Computed values

1. cubic W4Mn8TiTa3 in Pm-3m, cubic: PET-OMat-S (machine-learned potential) volume 14 Å³/atom
2. Sr2CoZnO2S2 in P3m1: r²SCAN calculated band gap 1.3 eV
3. rhombohedral W2Zr5 in R-3m, rhombohedral: GGA-PBEsol volume 20 Å³/atom
4. CaAu5Si2 in Immm, -0.5% uniaxial strain along [010]: HSE12s+SOC calculated band gap 0.0 eV